We ran r2SCAN on YPt4Cd (F-43m) and found that its magnetization M is 0.0 μB per atom.